[r²SCAN] PbF3 in #225, cell parameters taken from SnF3: εs = 9.1
[r²SCAN] Mg2CdZn2S5 in #119, -1.5% (001) biaxial strain: εs = 7.7
[GGA-PBEsol] LiTiRhPb in #216, uniaxial strain ∥ [001]: +1%: εs = 36.1
[GGA-PBEsol] Na2Li2Zn2SeS3 in #8: εs = 10.0